Computed values

When Li4Pt4BeB (space group P4/m) is calculated with r²SCAN (remark: relaxed again into space group P4/m), the minimum over directions of the r2SCAN phonon-limited resistivity ρ at 300 K is 6.44 μΩ·cm, the resistivity anisotropy ρ_max/ρ_min (r2SCAN) is 2.01, the r2SCAN electron-phonon resistivity at 77 K in the Ziman approximation is 1.47 μΩ·cm, the phonon-limited (1/ρ)(dρ/dT) at T = 300 K is 0.406 % per K, the Drude mean free time of electrons at 300 K from the r2SCAN functional is 42.8 fs and the ħω_p (r²SCAN) is 3.44 eV.

We ran r²SCAN on Ca2GaLi (space group Fm-3m) and found that its minimum over directions of the r2SCAN phonon-limited resistivity ρ at 300 K is 75.43 μΩ·cm, its resistivity anisotropy ρ_max/ρ_min (r2SCAN) is 1, its r2SCAN electron-phonon resistivity at 77 K in the Ziman approximation is 14.12 μΩ·cm, its temperature coefficient of resistivity (TCR) due to electron-phonon scattering at 300 K, calculated with r2SCAN is 0.35 % per K, its Drude mean free time of electrons at 300 K from the r2SCAN functional is 11.1 fs and its ħω_p (r²SCAN) is 2.42 eV.

We ran r²SCAN on LuHfC2 (space group R-3m) and found that its minimum over directions of the r2SCAN phonon-limited resistivity ρ at 300 K is 8.78 μΩ·cm, its resistivity anisotropy ρ_max/ρ_min (r2SCAN) is 1.02, its r2SCAN electron-phonon resistivity at 77 K in the Ziman approximation is 0.55 μΩ·cm, its temperature coefficient of resistivity (TCR) due to electron-phonon scattering at 300 K, calculated with r2SCAN is 0.495 % per K, its Drude mean free time of electrons at 300 K from the r2SCAN functional is 14.0 fs and its ħω_p (r²SCAN) is 6.28 eV.

We ran r²SCAN on half-Heusler MgPdSb and found that its minimum over directions of the r2SCAN phonon-limited resistivity ρ at 300 K is 10.36 μΩ·cm, its resistivity anisotropy ρ_max/ρ_min (r2SCAN) is 1, its r2SCAN electron-phonon resistivity at 77 K in the Ziman approximation is 1.82 μΩ·cm, its temperature coefficient of resistivity (TCR) due to electron-phonon scattering at 300 K, calculated with r2SCAN is 0.36 % per K, its Drude transport lifetime τ_tr at T = 300 K is 12.0 fs and its ħω_p (r²SCAN) is 6.28 eV.

We ran r²SCAN on LaCuSi (space group P63/mmc) and found that its minimum over directions of the r2SCAN phonon-limited resistivity ρ at 300 K is 36.75 μΩ·cm.

When N2SSc3 (space group P-3m1) is calculated with r²SCAN, the minimum over directions of the r2SCAN phonon-limited resistivity ρ at 300 K is 11.80 μΩ·cm, the resistivity anisotropy ρ_max/ρ_min (r2SCAN) is 5.44, the r2SCAN electron-phonon resistivity at 77 K in the Ziman approximation is 0.63 μΩ·cm, the temperature coefficient of resistivity (TCR) due to electron-phonon scattering at 300 K, calculated with r2SCAN is 0.482 % per K, the Drude mean free time of electrons at 300 K from the r2SCAN functional is 20.7 fs and the ħω_p (r²SCAN) is 3.82 eV.

We ran r²SCAN on Ca2CuPd2 (space group Immm) and found that its minimum over directions of the r2SCAN phonon-limited resistivity ρ at 300 K is 6.61 μΩ·cm, its resistivity anisotropy ρ_max/ρ_min (r2SCAN) is 1.76, its r2SCAN electron-phonon resistivity at 77 K in the Ziman approximation is 1.51 μΩ·cm, its temperature coefficient of resistivity (TCR) due to electron-phonon scattering at 300 K, calculated with r2SCAN is 0.349 % per K, its Drude mean free time of electrons at 300 K from the r2SCAN functional is 27.8 fs and its ħω_p (r²SCAN) is 4.74 eV.

We ran r²SCAN on BeCu2KS3 (space group Pmm2) and found that its minimum over directions of the r2SCAN phonon-limited resistivity ρ at 300 K is 55.28 μΩ·cm, its resistivity anisotropy ρ_max/ρ_min (r2SCAN) is 45.82, its r2SCAN electron-phonon resistivity at 77 K in the Ziman approximation is 16.63 μΩ·cm, its phonon-limited (1/ρ)(dρ/dT) at T = 300 K is 0.37 % per K, its Drude mean free time of electrons at 300 K from the r2SCAN functional is 10.9 fs and its ħω_p (r²SCAN) is 2.10 eV.

When BaAu5 (space group P6/mmm) is calculated with r²SCAN, the minimum over directions of the r2SCAN phonon-limited resistivity ρ at 300 K is 16.14 μΩ·cm, the resistivity anisotropy ρ_max/ρ_min (r2SCAN) is 2.7, the r2SCAN electron-phonon resistivity at 77 K in the Ziman approximation is 6.53 μΩ·cm, the temperature coefficient of resistivity (TCR) due to electron-phonon scattering at 300 K, calculated with r2SCAN is 0.338 % per K, the Drude mean free time of electrons at 300 K from the r2SCAN functional is 5.5 fs and the ħω_p (r²SCAN) is 5.65 eV.

We ran r²SCAN on AlNb6Te (space group Pm-3) and found that its minimum over directions of the r2SCAN phonon-limited resistivity ρ at 300 K is 189.02 μΩ·cm, its resistivity anisotropy ρ_max/ρ_min (r2SCAN) is 1, its r2SCAN electron-phonon resistivity at 77 K in the Ziman approximation is 26.94 μΩ·cm, its temperature coefficient of resistivity (TCR) due to electron-phonon scattering at 300 K, calculated with r2SCAN is 0.366 % per K, its Drude mean free time of electrons at 300 K from the r2SCAN functional is 3.0 fs and its ħω_p (r²SCAN) is 2.94 eV.

We ran r²SCAN on Cu2LiP2 (space group I4/mmm) and found that its minimum over directions of the r2SCAN phonon-limited resistivity ρ at 300 K is 8.52 μΩ·cm, its resistivity anisotropy ρ_max/ρ_min (r2SCAN) is 1.3, its r2SCAN electron-phonon resistivity at 77 K in the Ziman approximation is 1.37 μΩ·cm, its temperature coefficient of resistivity (TCR) due to electron-phonon scattering at 300 K, calculated with r2SCAN is 0.38 % per K, its Drude mean free time of electrons at 300 K from the r2SCAN functional is 20.3 fs and its ħω_p (r²SCAN) is 4.90 eV.

When AsHfScTe2 (space group R3m) is calculated with r²SCAN, the minimum over directions of the r2SCAN phonon-limited resistivity ρ at 300 K is 55.10 μΩ·cm, the resistivity anisotropy ρ_max/ρ_min (r2SCAN) is 2.66, the r2SCAN electron-phonon resistivity at 77 K in the Ziman approximation is 11.46 μΩ·cm, the temperature coefficient of resistivity (TCR) due to electron-phonon scattering at 300 K, calculated with r2SCAN is 0.36 % per K, the Drude mean free time of electrons at 300 K from the r2SCAN functional is 14.4 fs and the ħω_p (r²SCAN) is 2.21 eV.